CaMg12 intermetallic (I4/mmm); r²SCAN; D_calc 1.74 g/cm^3; formation energy with respect to competing phases 14 meV atom⁻¹; cohesion energy 1.76 eV per atom; total density of states (TDOS) at E_F 0.33 per eV per atom
PbSi7 (P-43m); r2SCAN+rVV10; heat of formation 0.2 eV per atom
CoRu3In intermetallic (Cm), (1 0 0) slab, slab: large; RPBE; RPBE adsorption energy of H -0.29 eV; RPBE adsorption energy of N -0.67 eV; RPBE adsorption energy of H relative to that of N 0.386 eV
Ti3Zn3N (titanium zinc nitride) (Fd-3m), species: O2; r²SCAN; energy release (−ΔE) on reactive uptake of O2 9.56 eV per molecule; first-step O2 uptake by mass 6.4 %
Ba3Te4O11 (P-1); G0W0 with spin-orbit coupling; theoretical energy band gap 5.2 eV
Ti6Pd7Al16 intermetallic (Fm-3m); r2SCAN+rVV10; theoretical energy band gap 0.0 eV
Li3GaF6 (lithium hexafluorogallate) (R3); HSE06; theoretical min. direct gap 9.46 eV
Zr10In3Bi3 intermetallic (P-62m); r²SCAN; net spin moment 0.0 μB per atom